DFT results

* Sr2GdTaO6 in P21/c: r²SCAN energy released on reacting with solid Si 0.98 eV per Si atom, weight gain in the first step of silicon uptake 6.8 %
* hexagonal Th2Ta6O19 in P63/mcm, no. 193: r²SCAN (remark: the crystal is unstable) energy released on reacting with solid Si 0.92 eV per Si atom
* trigonal Sr3MgNb2O9 in P-3c1, no. 165: r²SCAN energy released on reacting with solid Si 1.24 eV per Si atom, weight gain in the first step of silicon uptake 16.8 %
* orthorhombic Y4Rh4Si7 in Cmcm, no. 63, species: Si: r²SCAN energy released on reacting with solid Si 0.23 eV per Si atom, weight gain in the first step of silicon uptake 2.9 %